Within SCAN, CdO [P63mc] (remark: doubtful: the gap is so narrow that the bands may be crossed or inverted) is found to have a calculated band gap of 0.02 eV. As measured, CdO (Fm-3m) has an optical gap of 2.1 eV (mostly optical data, may exceed electronic gap).

Fe5Al6 [Immm] (+0.5% equibiaxial strain in (010)) was studied in DFT-PBEsol, where its calculated band gap equals 0.00 eV.

tetragonal SrZrO3 [I4/mcm] (at 3 GPa) was studied in DD-r²SCANH, where its calculated band gap equals 6.11 eV.

Within DFT-PBEsol, NiGe4 [P3121] (-1% equibiaxial strain in (0001)) is found to have a calculated band gap of 0.00 eV.

TlCdCrBr6 [P312] (lattice fixed to that of TlCdCrCl6) was studied in DFT-HSE06, where its calculated band gap equals 1.92 eV.

Within DD-RSH-CAM, KBa2BiO5 [Immm] (-1.5% biaxial strain in the (010) plane, other dimensions held) is found to have a calculated band gap of 4.71 eV.

Within DFT-HSE06, CsRbPtH4 [I-4m2] is found to have a calculated band gap of 3.54 eV.

C3H5N9 [P-1] (+3% equibiaxial strain in (001), other strain components zero) was studied in HSEsol, where its calculated band gap equals 4.70 eV.

Ca2Au2AsSb [P3m1] (+1% equibiaxial strain in (0001)) was studied in MN15-L, where its calculated band gap equals 0.00 eV.

Within HSEsol, ZrTi2GeO8 [Cm] (under 2.5 GPa) is found to have a calculated band gap of 4.04 eV.

Au4Ag3CdIn [P-1] (P-1-type order, 100% pairs of dissimilar atoms) was studied in DFT-HSE06, where its calculated band gap equals 0.00 eV.

Within DFT-HSE06, LuNi5 [P6/mmm] (+3% uniaxial deformation along [0001]) is found to have a calculated band gap of 0.00 eV.